## CoCp(CO)2 adsorbed on Co/Si-terminated CoSi(100) precovered with 5.1 CH3 per nm², 1.56 nm² cell
rev-vdW-DF2 results
smallest bond length between Co of the adsorbate and Si of the surface: 2.41 angstrom
d$_{min}$(Co_ads-Co_surf): 2.61 angstrom
smallest bond length between C of the adsorbate and Co of the surface: 1.78 angstrom
length of the longest Co-C bond within the adsorbed species: 2.17 angstrom
r$_{max}$(C–C), adsorbate-internal bonds: 1.45 angstrom
length of the longest C-O bond within the adsorbed species: 1.19 angstrom